DFT results

| crystal | case | theory | remark | result |
|---|---|---|---|---|
| α-cristobalite SiO2(101) with 4.9 single silanols per nm² | reaction O-H* + ScCp3 → O-Sc(C5H5)2* + CpH (first ligand exchange), 1.63 nm² cell | r²SCAN+rVV10 | a ligand has slipped in that state | ZPE(adsorbed pre-reaction complex) − ZPE(separated reactants) -0.05 eV |
| Si(111) covered by 1 ML Cl (one per top Si atom) | etch step F(g) → F (on the site's own Si), with none of the surface's bonds parted (the first reaction of F• near the Si-Si back bond of (*Si)3SiCl), lateral cell area of 1.15 nm² | r²SCAN+rVV10 | the gas has taken charge in one state, which semilocal DFT tends to put too low | zero-point energy change upon adsorption prior to reaction 0.01 eV |
| α-AlF3 (01-12) surface with one additional AlF3 unit on it | ligand transfer F* + TiCl4 → Cl* + TiFCl3, which hands Cl to the added Al atom (originally bonded to 5 F; already with 2 Cl in place of as many F), lateral cell area of 1.92 nm² | r²SCAN+rVV10 | - | zero-point energy change upon adsorption prior to reaction 0.04 eV |
| hydroxylated α-Al2O3(0001), with 15.3 bridging OH per nm² | reaction O-H* + YCp3 → O-Y(C5H5)2* + CpH (first ligand exchange), 1.37 nm² cell | r²SCAN+rVV10 | a ligand has slipped in that state | ZPE(adsorbed pre-reaction complex) − ZPE(separated reactants) -0.05 eV |